low-density a-InGaZnO4 (ρ = 4.75 g/cm³), Zn atom (bonded to 4 O at 1.92 to 2.01 Å), defect-free, quenched sample 8 by r2SCAN with semicore states (remark: such values missed their lab check; a learned potential made the glass) → QCC C_Q for Zn-67 34.4 MHz
α-quartz SiO2, Se at the O position, net spin 1 μB at charge -1 and 0 μB at charge -2, in a metastable form at charge -1 by DD-r2SCAN (remark: one charge is never the lowest (negative U); such barriers missed their lab check, and real ones can be far lower) → classical barrier to electron trapping by the defect in charge state -1, from configuration-coordinate curves 1.37 eV, Marcus-theory energy barrier to electron capture, initial charge -1 1.33 eV